Computed values

Co3As (#223) was studied in r²SCAN, where its energy of formation equals 0.13 eV per atom.